crystal; space group; case; functional; remark; result
NaAgLi₂ZrO₄; Cm; -; SG4; -; "average high-frequency dielectric constant 4.234; orientationally averaged refractive index in the long-wavelength limit 2.058"
Al₃BNP₃; Cm; at a pressure of 2 GPa; SOGGA; -; V/N 15.1 Å3/atom
MgTiIrGa; F-43m; -; DFT-PBEsol; -; ΔEf -0.57 eV atom⁻¹
alpha-Ga₄GeO₈; -; -; r2SCANh; -; theoretical minimum direct band gap 4.013 eV
RuPt₄; I4/m; -; MACE-MPA-0 (machine-learned potential); -; ΔEf 0.00 eV atom⁻¹
RuPSe; P2₁/c; -; BLYP; doubtful: the gap is so narrow that the bands may be crossed or inverted; theoretical energy gap 0.07 eV
MgCdIn₄O₈; F4̄3m; -; DFT-r2SCAN; -; "lowest zone-center optical phonon frequency (negative if imaginary) 85.10 cm-1; lattice thermal conductivity (κxx + κyy + κzz)/3 at 300 K 14.13 W/(m·K); isotropic average of the lattice thermal conductivity tensor at 300 K in the absence of isotopic disorder 14.23 W/(m·K)"
Zn₂CdS₂Se; Cmc2₁; -; DFT-HSE06; -; theoretical minimum direct band gap 2.600 eV